DFT (r2SCAN) run on CsNpCuS₃ (Cmcm) finished: DOS within ~0.4 eV of E_F = 0.055 states/eV per atom, spin polarisation in the vicinity of the Fermi level = 99.66 %, highest spin magnetic moment among all atomic sites = 3.169 μ_B
HSEsol run on Ti₃WCo₂ (P4/mmm) finished: DOS within ~0.4 eV of E_F = 0.616 states/eV per atom
DFT (LDA) run on NbTi₂Si₂C₅ (P3m1) finished: DOS within ~0.4 eV of E_F = 0.322 states/eV per atom
DFT (PBEsol) run on Sc₄Te₄Se (P-1) finished: DOS within ~0.4 eV of E_F = 0.438 states/eV per atom
hybrid DFT (HSE06) run on Sr₃Pt₇Zn₂ (C2/m), Pt_Zn⁰ center, 48 atoms per supercell finished: DOS within ~0.4 eV of E_F = 0.364 states/eV per atom
DFT (LDA) run on BaMnFeP2 (I-4m2), As substituting for P, 1 in 10 finished: DOS within ~0.4 eV of E_F = 0.899 states/eV per atom, spin polarisation in the vicinity of the Fermi level = -29.18 %, total spin magnetic moment of the cell = 5.023 μ_B, highest spin magnetic moment among all atomic sites = 0.801 μ_B
DFT (LDA) run on Co₄CuAl₅ (C2/m) finished: DOS within ~0.4 eV of E_F = 0.535 states/eV per atom
DFT (PBEsol) run on CrHfCN (P4/mmm), P substituting for C, 1 in 8 finished: DOS within ~0.4 eV of E_F = 0.373 states/eV per atom, total spin magnetic moment of the cell = 0.000 μ_B, highest spin magnetic moment among all atomic sites = 2.289 μ_B
optB88-vdW run on 2H-NbS2 (P63/mmc), Bi substituting for S, 1 in 16 (remark: doubtful: the cells may differ in a second way, such as a distortion that only some of them made, so their differences needn't come from the stated change) finished: DOS within ~0.4 eV of E_F = 0.661 states/eV per atom
DFT (r2SCAN) run on Mn₄FeNi₅ (C2/m) finished: DOS within ~0.4 eV of E_F = 0.689 states/eV per atom, spin polarisation in the vicinity of the Fermi level = -58.33 %, highest spin magnetic moment among all atomic sites = 3.763 μ_B
hybrid DFT (HSE06) run on Ba₅Ge₂Bi (Fmmm), Al_Ge center, 1 out of 8 finished: DOS within ~0.4 eV of E_F = 0.409 states/eV per atom
TM run on LaRu₂Ga₂B (P4/mmm), Sn_Ga center, 1 out of 8 finished: DOS within ~0.4 eV of E_F = 0.354 states/eV per atom
HSE12 run on Sr₇Bi₃O₂ (I4/mmm), Pb_Sr center (site 3 of 3), 1 out of 14 finished: DOS within ~0.4 eV of E_F = 0.195 states/eV per atom
DFT (PBEsol) run on ScPtPd₂ (P4/mmm), Vac_Sc⁰ center, 32 atoms per supercell finished: DOS within ~0.4 eV of E_F = 0.827 states/eV per atom
r2SCAN+SOC run on In₂B₂As₃Sb (Cm), Vac_In⁰ center (next to 2 As and 2 Sb), 48 atoms per supercell finished: DOS within ~0.4 eV of E_F = 0.068 states/eV per atom
DFT (r2SCAN) run on Sc₆InGa (P4/mmm), Nb_Sc center (next to 4 In and 8 Sc), 1 out of 24 finished: DOS within ~0.4 eV of E_F = 1.284 states/eV per atom